With DFT (r2SCAN), we obtain for Tl2Te (P-3m1, #164) (+4.5% biaxial strain in the (0001) plane) a mean in-plane stress, positive in tension of 1.251 GPa.
With DFT (PBEsol), we obtain for CoNi5O8 (F-43m, #216) (+2% biaxial strain in the (111) plane, other dimensions held) a mean in-plane stress, positive in tension of 11.81 GPa.
Calculations on SrMg6Al2 (P4/mmm, #123) (+1.5% biaxial strain in the (001) plane) with DFT (r2SCAN) yield a mean in-plane stress, positive in tension of 0.397 GPa.
With hybrid DFT (HSE06), we obtain for UPt4B (P6/mmm, #191) (+1.5% biaxial strain in the (11-20) plane, other dimensions held) a mean in-plane stress, positive in tension of 6.614 GPa.
With DFT (r2SCAN), we obtain for Y3ZrRh4 (P4/mmm, #123) (+1% biaxial strain in the (001) plane) a mean in-plane stress, positive in tension of 2.084 GPa.
Calculations on W2Mo2SeTe7 (Cm) (+2% biaxial strain in the (100) plane) with r2SCAN+rVV10 yield a mean in-plane stress, positive in tension of 3.068 GPa.
Calculations on half-Heusler MgCuSb (+3% biaxial strain in the (001) plane, other dimensions held) with PBEsol+D3(BJ) (remark: doubtful) yield a mean in-plane stress, positive in tension of 5.146 GPa.
Calculations on CrAl (Fd-3m) (+3% biaxial strain in the (110) plane, other dimensions held) with DFT (PBEsol) yield a mean in-plane stress, positive in tension of 8.219 GPa.
Calculations on NaCl (R3m) (+3% biaxial strain in the (11-20) plane, other dimensions held) with PET-OMat-S+D3(BJ) (machine-learned potential) yield a mean in-plane stress, positive in tension of 0.982 GPa.
Calculations on Ti3VO8 (C222, #21) (-0.75% biaxial strain in the (100) plane) with DFT (r2SCAN) yield a mean in-plane stress, positive in tension of -1.744 GPa.
Calculations on wurtzite-stannite Cu2HgGeS4 (+2.25% biaxial strain in the (010) plane, other dimensions held) with DFT (r2SCAN) yield a mean in-plane stress, positive in tension of 3.612 GPa.
Calculations on Ta2W3C2N3 (Amm2, #38) (-4.5% biaxial strain in the (010) plane) with DFT (r2SCAN) yield a mean in-plane stress, positive in tension of -45.19 GPa.
With DFT (PBEsol), we obtain for BaCo2Si (P6_3/mmc, #194) (-3.6% biaxial strain in the (0001) plane) a mean in-plane stress, positive in tension of -9.034 GPa.
Calculations on Sc2ZnSb4 (P-4m2, #115) (+0.8% biaxial strain in the (001) plane) with vdW-DF2 yield a mean in-plane stress, positive in tension of 0.530 GPa.
Calculations on Al2TiO5 (Pnnm) (+2% biaxial strain in the (010) plane) with DFT (r2SCAN) yield a mean in-plane stress, positive in tension of 5.518 GPa.
Calculations on Sc5CoGa4 (P4/mmm, #123) (-1% biaxial strain in the (001) plane) with DFT (PBEsol) yield a mean in-plane stress, positive in tension of -0.627 GPa.
With DFT (r2SCAN), we obtain for BaPbSn2O6 (Pmm2, #25) (-4.5% biaxial strain in the (010) plane) a mean in-plane stress, positive in tension of -18.38 GPa.
Calculations on NbVRu3Si2 (R3m) (+3% biaxial strain in the (0001) plane) with DFT (r2SCAN) yield a mean in-plane stress, positive in tension of 11.82 GPa and a density of states within about 0.2 eV of the Fermi level of 0.040 states/eV per atom.
With DFT (r2SCAN), we obtain for Cr3Ir (Pm-3n) (+1.5% biaxial strain in the (001) plane) (remark: doubtful) a mean in-plane stress, positive in tension of 7.162 GPa.
Calculations on quaternary Heusler MnFeCoGa (F-43m, #216) (+1.5% biaxial strain in the (001) plane, other dimensions held) with DFT (r2SCAN) (remark: doubtful) yield a mean in-plane stress, positive in tension of -1.573 GPa.
Calculations on Cd2Zn4STe2Se3 (Cm, #8) (-3% biaxial strain in the (001) plane, other dimensions held) with DFT (PBEsol) yield a mean in-plane stress, positive in tension of -4.602 GPa.
Calculations on Ba4Mg4AsP3O2 (Amm2, #38) (-3% biaxial strain in the (010) plane) with DFT (r2SCAN) yield a mean in-plane stress, positive in tension of -4.526 GPa.
Calculations on CoGaGe (P4/nmm, #129) (+2.4% biaxial strain in the (001) plane, other dimensions held) with DFT (PBEsol) yield a mean in-plane stress, positive in tension of 6.134 GPa.
With DFT (r2SCAN), we obtain for VCoGe (Pnma, #62) (-2.4% biaxial strain in the (001) plane) a mean in-plane stress, positive in tension of -8.512 GPa.
Calculations on enargite-type Cu3PSe4 (-3% biaxial strain in the (001) plane) with DFT (r2SCAN) yield a mean in-plane stress, positive in tension of -4.579 GPa.
With DFT (r2SCAN), we obtain for Pb5MgSe3Te3 (P3m1, #156) (-4.5% biaxial strain in the (11-20) plane, other dimensions held) a mean in-plane stress, positive in tension of -6.364 GPa.
Calculations on TiTaFeCo (F-43m, #216) (-3% biaxial strain in the (001) plane, other dimensions held) with DFT (r2SCAN) yield a mean in-plane stress, positive in tension of -14.90 GPa.
Calculations on CoRu5Sn6 (C2/m, #12) (+2.4% biaxial strain in the (001) plane) with hybrid DFT (HSE06) (remark: doubtful) yield a mean in-plane stress, positive in tension of 5.053 GPa.
Calculations on CoSn4 (P4/nbm) (+1% biaxial strain in the (001) plane, other dimensions held) with hybrid DFT (HSE06) yield a mean in-plane stress, positive in tension of 2.033 GPa.
With PBEsol+D3(BJ)-ATM+SOC, we obtain for Sb2InSn (P4/mmm, #123) (-3% biaxial strain in the (001) plane) a mean in-plane stress, positive in tension of -6.602 GPa.